Simulation summary

BiSb3Se2TeS3, atomically thin sheet; DFT-PBEsol; mixing enthalpy ΔH_mix with respect to BiSb3Se2Te4 and BiSb3Se2S4 in the same 2D structure: 4.003 meV per atom